First-principles data

## HfZrTi2O8 (space group Imm2)
PBE+U results
remark: doubtful: it includes the strain energy of another functional's geometry
enthalpy of mixing ΔH_mix from the I41md end members ZrTiO4 and HfTiO4: 0.224 meV atom⁻¹